Calculated properties

crystal, symmetry, case, theory, result
Ag, Fm-3m, "nickel diffusion via vacancies, substitutional on the Ag site, paired with V_Ag", PBEsol on r2SCAN geometries, magnetic moment of Ni at the transition state 0 μB
Hf, P63/mmc, nickel interstitial migration, DFT-r2SCAN, magnetic moment of Ni at the transition state 0 μB; transition-state relaxation volume 15.8 Å³; shortest Ni-Hf interatomic distance at the saddle point 2.22 Å